{"compound": "Al(N(CH3)2)F* decomposition to AlF* and N(CH3)2* on the Al termination of Ni2Al3(10-11)", "method": "rev-vdW-DF2", "Al-N distance in the transition state (breaking bond) [Å]": 2.91, "magnitude of the transition state's imaginary frequency (rigid slab) [cm-1]": 156, "zero-point correction to the forward barrier [eV]": -0.05}